Crystal & Symmetry & System & Method & Adsorption energy of Cl by BEEF-vdW [eV] \\
\hline
VMo$_{4}$Si$_{3}$(110) surface & I4/mcm & slab: large & BEEF-vdW, on RPBE's structures & -1.68 \\
Hf2Ti3C4 & C2/m & (010) surface, slab: large & BEEF-vdW, on RPBE's structures & -2.47 \\
HfNi$_{2}$Al$_{5}$(001) surface & I4/mmm & slab: large & BEEF-vdW, on RPBE's structures & -2.18 \\
HfTi2C2 & C2/c & (10-1) surface, slab: large & BEEF-vdW, on RPBE's structures & -2.77 \\